Calculated properties

An H atom (neighbours Zn at 1.75 Å (which has 2 O), In at 1.81 Å (4 O); nearest O at 2.74 and 2.81 Å) at an O vacancy holding one H (charge -1; as H on metal; the missing O was bonded to 1 In and 2 Zn; nearest metals Zn at 1.9 Å, In at 2.4 Å, Zn at 2.8 Å, Ga at 3.2 Å and Ga at 3.4 Å) in low-density amorphous InGaZnO4 (5.24 g/cm³) was studied in r2SCAN (remark: such values missed their lab check, which had only other elements; a learned potential made the glass; metals trap two of the electrons, and in HSE06 such forms are almost never as stable as charge +1; the sign means little, as η is near 1), where its C_Q(²H) equals 0.040 MHz and its EFG tensor asymmetry equals 0.95.